Calculated properties

Compound  Space group  Theory  Formation enthalpy [eV per atom]
Li3S4V  Pmn21  r2SCAN  -1.24